DFT results

Si(100)-(2×1):H with one H on each dimer atom, etch step (*Si)2(*SiH)SiF + HCl(g) → (*Si)2SiClF + *SiH2 (HCl breaking the Si-Si dimer bond), 1.18 nm² surface cell by r2SCAN+rVV10 (remark: this method missed its lab check on barriers) -> intrinsic activation energy (relative to the adsorbed reactant) 1.33 eV, ETS relative to the separated reactants 1.10 eV, Ea,rev 2.22 eV, max_(i<j) (Ej − Ei) along the reaction path 1.33 eV
amorphous Si3N4 with 4.3 NH2 and 4.3 NH per 100 Å² of surface, reaction N-H* + SiH2(NEt2)2 → N-SiH2(NEt2)* + HNEt2 (SiH2(NEt2)2 = bis(diethylamino)silane), 2.33 nm² supercell by ωB97M-V//r2SCAN+rVV10 (remark: r2SCAN+rVV10 missed its lab check on barriers; its edge-sharing tetrahedra may be unusually reactive; one patch of a glass that a learned potential made; the slab has a lower form) -> Ea from the adsorbed state 1.55 eV, apparent activation energy relative to the separated reactants 0.53 eV
α-cristobalite SiO2(101) with 4.9 F per nm², etch step (*O)2SiF2 + CH3F(g) → (*O)SiF3 + *OCH3 (CH3F breaking the Si-O back bond; once the site has reacted with 1 HF), 1.63 nm² cell by RPBE//r2SCAN+rVV10 (remark: r2SCAN+rVV10 missed its lab check on barriers) -> energy barrier from the adsorbed reactants to the transition state 2.86 eV, ETS (relative to separated reactants) 2.94 eV, activation energy of the reverse reaction 2.58 eV, effective activation energy Ea,eff (greatest rise from any state to any later state) 2.94 eV
Cu2O(100) with a bridging OH density of 5.6 nm⁻², as a model of the native oxide on Cu, reaction O-H* + WCl5 → O-WCl4* + HCl, 1.43 nm² supercell by r2SCAN+rVV10 (remark: this method missed its lab check on barriers; a lower, reacted state exists; an electron probably moves on adsorption; includes a rearrangement of the surface) -> Ea from the adsorbed state 0.68 eV
clean Si(001)-2×1, reaction Ga (adatom) + Si (top layer) → Ga (top layer) + Si (adatom) (an adatom's exchange into the top layer), 2.36 nm² cell by RPBE//r2SCAN+rVV10 (remark: not checked against measurements; a bare dimer is flat rather than buckled in some state) -> Ea 1.53 eV, reverse reaction barrier 0.83 eV
(110) surface of germanium with every outermost atom terminated by a single hydrogen atom, etch step (*Ge)(*GeH)2GeH + HF(g) → (*Ge)(*GeH)2GeF + H2(g) (HF replacing H), 1.36 nm² surface cell by HSE06-D3(BJ)//r2SCAN+rVV10 (remark: r2SCAN+rVV10 missed its lab check on barriers) -> energy barrier from the adsorbed reactants to the transition state 1.58 eV, ETS (relative to separated reactants) 1.45 eV, activation energy of the reverse reaction starting from the adsorbed products 1.74 eV
hydroxylated monoclinic ZrO2(-111) with 4.5 bridging OH nm⁻², reaction Mo(MeCp)(CO)2(NO) → Mo(MeCp)(CO)(NO)* + CO (Mo(MeCp)(CO)2(NO) = dicarbonyl(methylcyclopentadienyl)(nitrosyl)molybdenum), 1.33 nm² supercell by r2SCAN+rVV10 (remark: this method missed its lab check on barriers; a lower path may exist) -> Ea from the adsorbed state 0.96 eV, apparent activation energy relative to the separated reactants -0.12 eV
amorphous Ta2O5 with 4.7 OH per nm², reaction BuSH → SBu* + H* (by S-H scission; BuSH = butanethiol), 1.27 nm² cell by rev-vdW-DF2//r2SCAN+rVV10 (remark: r2SCAN+rVV10 missed its lab check on barriers; one patch of a glass that a learned potential made; the slab has a lower form) -> Ea from the adsorbed state 0.75 eV, apparent activation energy relative to the separated reactants -0.39 eV